Simulation summary

When GeO4V [I-4, tetragonal] (for T = 600 K) is calculated with r2SCAN+U, the cutoff frequency for 50% of the phonon heat transport is 66 cm^-1 and the cutoff frequency for 90% of the phonon heat transport is 230 cm^-1.
When Rb2AmO3 [C2/m] is calculated with r²SCAN, the Am magnetic moment is 4.71 Bohr magnetons.
We ran r2SCAN+rVV10 and r2SCAN on C3H8ON2 [Fdd2, orthorhombic] and found that its polaron-renormalized hole effective mass is 7.5 m_e.
We ran HSE on Cl8FrV2 [C2/m, monoclinic] and found that its calculated band-gap energy is 0.18 eV.
When W incorporated on the Nb sublattice in AsNbO5 [P4/n, tetragonal] is calculated with r2SCAN with HSE06 band edges (remark: further charges may be stable), the zero-phonon energy for hole capture at a centre of charge -1 is 3.67 eV, the structural relaxation energy after a defect of charge -1 captures a hole is 1.75 eV, the mean phonon energy Eph for capture of a hole by the -1 charge state is 58 meV, the classical barrier height Eb for nonradiative h⁺ capture at q = -1 is 0.52 eV, the emission peak energy for radiative hole capture in charge state -1 is 1.91 eV and the emission linewidth at 300 K for hole capture by the -1 charge state is 0.83 eV.
When BCaNiRh2 [P4/mmm, tetragonal] is calculated with r2SCAN + spin-orbit coupling, the magnetocrystalline anisotropy K is 0.020 MJ/m³ and the magnetocrystalline anisotropy energy is 0.0086 meV per magnetic atom.
We ran r²SCAN on La2Ir4Sb3As [P-4m2] (remark: metallic, and in good metals electrons carry most of the heat) and found that its longitudinal acoustic velocity is 4.23 km s⁻¹, its shear wave velocity is 2.01 km s⁻¹, its average sound velocity is 2.26 km s⁻¹, its Debye temperature is 244 K and its minimum lattice thermal conductivity κ_min is 0.60 W/m-K.
When AgNi2Se4V [P-42m, tetragonal] is calculated with r2SCAN + spin-orbit coupling, the mL(Se) with spins along the c direction is 0.002 Bohr magnetons and the orbital magnetic moment of selenium with spins along the a axis is 0.003 Bohr magnetons.
When Ag2F6Mn [P4_2/mnm, tetragonal] is calculated with r2SCAN + spin-orbit coupling, the mL(Mn) with spins along the c direction is -0.018 Bohr magnetons.
We ran r²SCAN on 197Au Mössbauer spectroscopy of AuCSc2 [P6_3/mmc, hexagonal] and found that its quadrupole splitting ΔEQ of Au is 0.35 mm/s, its electric field gradient (EFG) Vzz at gold nuclei is 3.29 ×10²¹ V/m² and its ηQ(Au) is 0.00.
We ran r2SCAN with HSE06 band edges on antisite F on the O sublattice in Ba2FInO3 [P4/nmm, tetragonal] (2c position, (x, y, z) = (0.25, 0.25, 0.92), growth chemical potentials minimizing the defect's E_form) (remark: further charges may be stable) and found that its E_form (EF at midgap) is 0.07 eV.
When F6MgMnSn [P312, trigonal] is calculated with r2SCAN + spin-orbit coupling, the mL(Mn) with spins along the c direction is 0.002 Bohr magnetons and the m_orb(Mn) for M ∥ [1 −1 0] is 0.002 Bohr magnetons.
When antifluorite CMg2 is calculated with r²SCAN, the polaron-renormalized hole effective mass is 1.2 m_e.
When positive charge carriers (holes) in 21H-CSi is calculated with r2SCAN + spin-orbit coupling, the 300 K Seebeck coefficient when doped to 1e+18 carriers per cubic centimeter is 591 uV/K, the 300 K Seebeck coefficient when doped to 1e+19 carriers per cubic centimeter is 395 uV/K, the 300 K Seebeck coefficient when doped to 1e+20 carriers per cubic centimeter is 213 uV/K and the 300 K Seebeck coefficient when doped to 1e+21 carriers per cubic centimeter is 79 uV/K.
When As3Ir [Im-3, cubic] (for T = 600 K) is calculated with r²SCAN, the κ_lat is 12 W/m-K, the phonon thermal conductivity κph in grains of size 100 nm is 5.7 W/m-K, the thermal diffusivity α (lattice only) is 5.6 mm²/s and the off-diagonal contribution to lattice thermal conductivity in percent is 1.
We ran r²SCAN on Co2MnSc3 [P4/mmm, tetragonal] and found that its shortest Sc–Co bond length is 2.68 Å and its shortest Sc–Mn bond length is 2.98 Å.